| crystal | space group | method | V/N [Å3/atom] |
|---|---|---|---|
| Mg<sub>4</sub>OSe<sub>3</sub> | Pmn2<sub>1</sub>, #31 | r2SCAN | 22 |